First-principles data

We ran DFT-PBEsol on Ruddlesden-Popper Sr4Ti3O10 with Sr-site Pb substitution (x = 1/2 per formula unit) (σ = 0, SG P1, aristotype RP axes, a ≤ b) (remark: not checked against measurements) and found that its a-axis length is 3.885 Å, its lattice constant b is 3.897 Å, its c-axis length is 28.101 Å, its V per formula unit is 212.73 Å³, its average cation–anion–cation bond angle between linked octahedra is 174.2 ° and its maximum deviation of the cell angles from 90° is 0.5 °.

When GaN (space group F-43m) is calculated with RPBE, the cell length a is 4.586 Å. Experimentally, it has a = 4.52 Å (cubic, 300 K).

We ran DFT (LDA) on TiO2:Mg (rutile, 1 Mg_Ti + 1 V_O in 8 f.u.) (most stable configuration found, (101)-oriented film pseudomorphic on RuO2, P1 symmetry, axes of the ideal rutile cell) (remark: not checked against measurements; for one orientation of the dopants; the film keeps a shear from its dopants' order) and found that its a-axis length is 4.581 Å, its lattice constant b is 4.431 Å and its c-axis length is 2.967 Å.

We ran DFT-PBEsol on rock salt ZnO with Li on 4.17% of the cation sites and compensating vacancies on 2.08% of the O sites (stress-free, one quasi-random Zn46Li2O47 cell) (remark: not checked against measurements) and found that its cell length a is 4.259 Å.

We ran DFT (LDA) on Ca,Ta-codoped polar orthorhombic Hf0.5Zr0.5O2 (Pca2₁) with 3.12% Ca and 6.25% Ta on the cation sites (fully relaxed, single Zr15Hf14Ta2CaO64 SQS) (remark: not checked against measurements) and found that its cell length a is 5.198 Å, its b is 4.994 Å and its unit-cell parameter c is 5.015 Å.

We ran r²SCAN+rVV10 on rs-GaN with 4.17 cation% Zn and 4.17 cation% Ge (fully relaxed, single Ga44Zn2Ge2N48 SQS) (remark: not checked against measurements) and found that its cell length a is 4.213 Å.

We ran RPBE on WC (space group P-6m2) (WC-type structure, under a constant hydrostatic tension of 2 GPa) and found that its cell length a is 2.939 Å and its c-axis length is 2.861 Å. Experimentally, WC (hexagonal, P-6m2) at ambient pressure has a = 2.9, c = 2.83 Å.

When a (110)-stacked superlattice of perovskite-structured SrTiO3 and CaTiO3 (1 and 3 cation planes in turn, stress-free, space group Pcc2, pseudocubic axes a ≤ b) is calculated with DFT-PBEsol (remark: not checked against measurements), the a-axis length is 3.818 Å, the lattice constant b is 3.818 Å, the c-axis length is 3.877 Å, the V per formula unit is 56.51 Å³, the average cation–anion–cation bond angle between linked octahedra is 156.9 ° and the maximum deviation of the cell angles from 90° is 0.1 °.

When Pca2₁ ZrO2 with 6.25% Sn on the cation sites (film orientation (111), -2% biaxial strain, Zr30Sn2O64 simulation cell, one quasi-random structure) is calculated with r²SCAN+rVV10 (remark: not checked against measurements), the cell length a is 5.227 Å, the b is 5.019 Å and the unit-cell parameter c is 5.047 Å.

When AlN with dual cation substitution by Li (4.17%) and Si (8.33%) in the layered-hexagonal (h-BN-type) phase, layers held planar (fully relaxed, single Al42Si4Li2N48 SQS) is calculated with DFT-r2SCAN (remark: not checked against measurements), the cell length a is 3.285 Å and the unit-cell parameter c is 4.125 Å.

When halite-type ZnO with cobalt replacing 16.7% of the host cations (fully relaxed, single Zn40Co8O48 SQS) is calculated with r²SCAN+rVV10 (remark: not checked against measurements), the cell length a is 4.251 Å.

We ran DFT-PBEsol on rs-AlN with 12.5 cation% Li and 25 cation% Si (fully relaxed, single Al30Si12Li6N48 SQS) (remark: not checked against measurements) and found that its cell length a is 4.013 Å.